1. Y_Ta in a-Ru50Ta50, average over sites: RPBE on r²SCAN geometries (remark: not checked against measurements; a learned potential made the glass; only 2 sites gave a value) E_f of the substitutional defect relative to bulk Y and bulk Ta 0.77 eV
2. gas-phase dissociative ionization e⁻ + LaCl3(OMe2) → LaCl3 + Me2O⁺ + 2 e⁻: ωB97M-V//ωB97X-D3(BJ) (remark: not checked against measurements) E_th (thermochemical, 0 K) 10.94 eV
3. Heusler Ni2VAl, after r2SCAN structural relaxation: PBEsol (remark: the lattice has imaginary phonons at 295 K in one or more functionals) ρ₀ × λ, isotropic constant electron mean free path 10.3 ×10⁻¹⁶ Ω m²
4. Cu (111), bare, reaction [C2H3O2]* + HfCp(NMe2)3 → NMe2* + [C2H3O2]Hf(C5H5)(NMe2)2* (HfCp(NMe2)3 = (cyclopentadienyl)tris(dimethylamido)hafnium) at a full inhibitor layer of acetic acid (bound by AcOH → C2H3O2* + ½ H2; 6.7 per nm²), less one molecule per cell,, A = 1.48 nm², P = 10 Pa: transition-state theory on rev-vdW-DF2//r²SCAN+rVV10 (remark: not checked against measurements; an unconfirmed saddle; with estimated vibrations) log10 of the forward rate constant from the adsorbed state (s⁻¹) at 250 °C -3.4
5. monoclinic hafnia, interstitial boron atom, energetically preferred configuration in each charge state: DD-r²SCAN (remark: not checked against measurements) P_min (q = +3, E_F at VBM), lowest principal value of the elastic dipole tensor P_ij (P > 0 for expansion) -4.7 eV, P_2 (principal elastic dipole components ordered P_1 ≤ P_2 ≤ P_3, positive = expansive), q = +3, E_F = E_VBM 14.2 eV, largest elastic dipole eigenvalue at charge +3, Fermi energy at the valence-band maximum (positive if the lattice expands) 18.0 eV
6. Ta(NH2)(ads) → Ta(NH)(ads) + H(ads) on ε-TaN(10-11) (N termination): harmonic transition-state theory on rev-vdW-DF2 (remark: this method missed its lab check on barriers) log10 k_fwd (s⁻¹) at 200 °C 5.2, log10 k_fwd (s⁻¹) at 300 °C 6.6, log10 k_fwd (s⁻¹) at 400 °C 7.6, log10 of the reverse rate constant in s⁻¹ at 300 °C, per site at unit coverages -2.8
7. gas-phase abstraction Cu(iPr-amd) + OH → Cu(CH3CH(CH3)NC(CH2)NCH(CH3)CH3) + H2O, iPr-amd: N,N'-diisopropylacetamidinate: PBE0-D3(BJ)//ωB97X-D3(BJ) (remark: the same calculation in ωB97M-V missed its lab check on activation energies) Δ‡H at 298 K (doublet PES, referenced to separated reactants) -70.1 kJ/mol
8. low quartz (silicon dioxide), carbon-carbon pair (C(O)–C(O)), charge -1, C1 symmetry, local vibrational mode: the 2nd highest of 2, shared by the defect's C and C, in a phonon gap: PBEsol at r²SCAN's lattice (remark: its lab check passed, but had no case like this) mode frequency (harmonic) 932 cm^-1
9. Y on Hf's site near the interface of monoclinic HfO2(001) on amorphous SiO2, in monoclinic HfO2, 0.9 Å from interface 2, at a 7-O coordinated site: HSE06 (remark: one site in one model; shallow levels aren't counted) favoured charge state with the Fermi level at the valence band edge of monoclinic HfO2 1 e, stable charge state for a Fermi level at the conduction band bottom of monoclinic HfO2 -1 e
10. a-SiC:H with 42 at.% H (modeled as Si40C44H60), reaction Si-Si + HCl → Si-Cl + H-Si of one molecule with one Si-Si bond, one typical scissile bond of 2.39 Å, first coordination shell of the attacked Si: 1 H, 2 C, 1 Si, of the leaving Si: 2 C, 2 Si at 95°, 115° and 130° from the bond: PBE0-D3(BJ) on r²SCAN+rVV10 geometries (remark: the glass is a bond-switching model; the highest of 2 saddles) theoretical Γ-point band gap of the cell at the transition state 4.04 eV
11. bare Co(0001), reaction CoCp2 → C10H9Co* + H* (by C-H scission; CoCp2 = bis(cyclopentadienyl)cobalt) at a full inhibitor layer of aniline (bound by aniline → C6H6N* + ½ H2; 2.0 per nm²), 1.47 nm² cell, gas at 10 Pa: transition-state theory on rev-vdW-DF2//r²SCAN+rVV10 (remark: not checked against measurements; an unconfirmed saddle; assumes that the H is carried off; its electronic state is in doubt; the inhibitors move aside, over an unknown barrier; with estimated vibrations) log10 of the net rate per site in s⁻¹ at 150 °C, ignoring competing reactions -1.1, log10 of the net rate per site in s⁻¹ at 250 °C, ignoring competing reactions -1.1, log10 of the net rate per site in s⁻¹ at 350 °C, ignoring competing reactions -1.1
12. diamond(111), with one H on each top C atom, surface C atom (bonded to H and 3 C; level with the surface's top heavy atom; one of 16 alike): r²SCAN+rVV10 bond distance R(C–H) 1.10 Å, C-C bond distance 1.53 Å
13. gas-phase ion-pair formation e⁻ + SiMe3(acac) → SiMe3⁺ + acac⁻ + e⁻, acac: acetylacetonato: PBE0-D3(BJ)//ωB97X-D3(BJ) (remark: not checked against measurements) E_th (thermochemical, 0 K) 7.57 eV
14. an isolated pair of neutral N and Ni atoms, lowest electronic state found, spin-unrestricted: scalar-relativistic r²SCAN N_α − N_β at R = 0.9 Å 3, N_α − N_β at R = 1 Å 3, N_α − N_β at R = 1.1 Å 3, N_α − N_β at R = 1.2 Å 3, N_α − N_β at R = 1.3 Å 3, N_α − N_β at R = 1.4 Å 3
15. a-In–Ga–Zn–O with cation ratio In:Ga:Zn = 2:1:1, Zn atom (bonded to 4 O at 1.89 to 2.08 Å), sample 7, generated by quenching, no defect introduced: r²SCAN with semicore states (remark: such values missed their lab check; a learned potential made the glass) ⁶⁷Zn NQCC (C_Q) -26.0 MHz
16. amorphous In-Ga-Zn oxide (In:Ga:Zn = 3:2:1), O atom (bonded to 3 In and 1 Ga; 3.33 Å from the defect) at interstitial H (charge +1; as a hydroxyl; nearest metals Ga at 2.4 Å, In at 2.6 Å, Zn at 2.6 Å, Ga at 2.8 Å and In at 3.1 Å): HSE06 on r²SCAN geometries (remark: such values missed their lab check; a learned potential made the glass) ¹⁷O C_Q -2.26 MHz
17. tetragonal (P42/nmc) ZrO2 with Mg on 3.12% of the cation sites and compensating vacancies on 1.56% of the O sites, clamped to the polar phase's (111) plane at +2% biaxial strain, in its own lowest orientation, one quasi-random Zr31MgO63 cell: r²SCAN+rVV10 (remark: not checked against measurements; the tetragonal cell is distorted, and is tetragonal only on average) shortest lattice parameter of the pseudocubic cell 5.113 Å, b_pc (a_pc ≤ b_pc ≤ c_pc) 5.118 Å, largest pseudocubic lattice parameter 5.231 Å
18. LaNiO3(001)/Pca2_1-HfO2(001)/LaNiO3(001) heterostructure in short circuit with LaO electrode termination at both interfaces, 8 cation planes thick, cubic perovskite LaNiO3 strained to fit the film, abrupt single-domain model, polarization counted from cubic fluorite: r²SCAN+rVV10 (remark: not checked against measurements; the electrode is strained by up to 6.6%; an electrode reconstructed) P_z(mid-film structure) − P_z(cubic fluorite) at zero field 53.0 μC cm⁻², electric flux density at the center of the film 52.2 μC cm⁻², out-of-plane strain at the film center relative to bulk with the same in-plane lattice parameters 0.1 %
19. gaseous Mo(MeCp)⁺, triplet, cation of: (methylcyclopentadienyl)molybdenum: B2GP-PLYP-D3(BJ)//ωB97X-D3(BJ) electronic energy difference E(quintet) − E(triplet) 0.34 eV
20. ZrO2:(Lu,Nb) in the polar Pca2₁ phase, on 12.5% and 12.5% of cation sites respectively, zero stress, one Zr24Lu4Nb4O64 SQS supercell, best unconstrained minimum-energy path found for switching 32 f.u.: r²SCAN (remark: not checked against measurements) ferroelectric switching barrier 20.4 meV per formula unit
21. wurtzite Al0.67Sc0.33N alloyed with Lu at 16.7% of the cation sites, stress-free, single Al24Sc16Lu8N48 special quasirandom structure, collective polarization reversal through the hexagonal-BN-like intermediate: LDA (remark: the same calculation in r2SCAN+rVV10 missed its lab check; real films switch at far lower fields) intrinsic coercive field from the maximum slope of the switching path, forward 5.0 MV/cm, E_c,int from the path's maximum slope, backward direction 5.2 MV/cm
22. amorphous Al2O3 with 7.2 OH/nm², bis(tert-butylimido)bis(dimethylamido)molybdenum adsorbed on a full inhibitor layer of ethanol (bound by EtOH + OH* → C2H5O* + H2O; 5.4 per nm²), less one molecule per cell,, 1.11 nm² supercell: r²SCAN+rVV10 (remark: crowded by its periodic images; one patch of a glass that a learned potential made; the slab has a lower form) minimum H(molecule)–Al(surface) distance 2.65 Å, vertical position of the precursor's Mo atom relative to the topmost non-hydrogen atom of the unperturbed layer, positive above 1.8 Å, net charge of the adsorbed molecule by Bader charge analysis 0.01 e
23. amorphous ternary oxide containing gallium and zinc in a mole ratio of 1 to 1, Ga atom (with a share of the trapped electrons; neighbours O at 1.88, 1.88 and 1.92 Å; nearest metal Ga at 2.48 Å; 4.72 Å from the defect) at an O vacancy holding one H (charge -1; as H on metal; the missing O was bonded to 2 Ga and 1 Zn; nearest metals Ga at 1.9 Å, Zn at 1.9 Å, Ga at 2.4 Å, Zn at 3.2 Å and Ga at 3.3 Å): r²SCAN (remark: not checked against measurements; a learned potential made the glass; metals trap two of the electrons, and in HSE06 such forms are almost never as stable as charge +1; without the cell's charged background, about 0.2 eV higher per unit of positive charge; with the core hole its sign may differ) Ga 1s binding energy shift without final-state effects, relative to the Ga average in the defect-free film -0.37 eV, change in the atom's initial-state Ga 1s binding energy on introducing the defect -0.45 eV
24. bare Si(100) in the p(2×2) buckled-dimer reconstruction, C atom (bonded to O and Mo; C-O 1.14 Å, C-Mo 2.07 Å; one of 3 alike) of intact adsorbed Mo(CO)6, coverage 0.85 × 10¹⁴ cm⁻²: r²SCAN+rVV10 (remark: at best metastable, as a reacted form is lower) Δz above the uppermost heavy atom of the adsorbate-free surface 3.8 Å
25. amorphous ternary oxide containing indium and zinc in a mole ratio of 5 to 1, O atom (bonded to 4 In; 3.02 Å from the defect) at interstitial H (charge -1; as H on metal; nearest metals In at 2.0 Å, In at 2.0 Å, In at 2.7 Å, In at 3.1 Å and In at 3.2 Å): LAK on r²SCAN geometries (remark: such values missed their lab check; a learned potential made the glass; usually not the lowest form at this charge; includes a lasting rearrangement of the glass) ¹⁷O C_Q 1.72 MHz
26. gas-phase dissociative ionization e⁻ + CH2SiMe3 → SiMe3⁺ + CH2 + 2 e⁻, parent molecule: trimethylsilylmethyl radical: CCSD(T)//ωB97X-D3(BJ) (remark: not checked against measurements) E_th (thermochemical, 0 K) 10.60 eV
27. polar orthorhombic ZrO2 (space group 29) with cation-site Ba at 3.12% and compensating O vacancies on 1.56% of the O sublattice, epitaxially strained to the (001) plane of the polar phase at +3% biaxial strain, in its own lowest-energy orientation, single Zr31BaO63 SQS: r²SCAN (remark: not checked against measurements) shortest lattice parameter of the pseudocubic cell 5.004 Å, b_pc (a_pc ≤ b_pc ≤ c_pc) 5.227 Å, largest pseudocubic lattice parameter 5.467 Å
28. MgO bulk (space group Fm-3m), etch reaction MgO(s) + 2 Hacnac(g) → Mg(acnac)2(g) + H2O(g) (acnac = 4-iminopent-2-en-2-olate): r²SCAN+rVV10 overall energy of reaction per atom etched 0.97 eV
29. O vacancy near the interface of SiO2 on polar GaN surfaces, interface 1, GaN (0001) (Ga face)/amorphous SiO2, d = 0.7 Å into the SiO2, site bonded to 2 Ga + 1 Si atoms: HSE06 (remark: one site in one model) total spin moment in charge state +1 1 Bohr magnetons, d_min(Si-Ga) across the vacancy, q = +1 2.98 Å, peak single-atom spin from Hirshfeld population analysis, on Si, in the +1 charge state 0.28 Bohr magnetons
30. substitutional F at the O site in a-InGaZnO with In:Ga:Zn = 1:1:4: HSE06 (remark: a learned potential made the glass; not checked against measurements; the sites that gave a value needn't be typical) width (standard deviation) of the distribution over sites of V_O filling energies (from half a molecule of F2, charge going from 0 to +1, E_F = E_CBM) 0.30 eV, width (standard deviation) of the distribution over sites of V_O filling energies (from half a molecule of F2, charge going from +2 to +1, E_F = E_CBM) 0.18 eV
31. wurtzite AlN with Lu on 8.33% of the cation sites, (0001) film at -3% biaxial strain, one quasi-random Al44Lu4N48 cell, single domain: r²SCAN+rVV10 (remark: this method missed its lab check) out-of-plane d33,f of a substrate-clamped film 2.63 pm/V
32. Σ13 (320)[001] symmetric tilt grain boundary in rock-salt TiN: r²SCAN + Landauer transport (remark: this method missed its lab check on pure metals' clean boundaries; may not be converged) specific resistance (resistance × area) 1.06 fΩ m², mean electron reflectivity 57.0 %, Landauer conductance divided by cross-sectional area 0.5366 ×10¹⁵ S/m²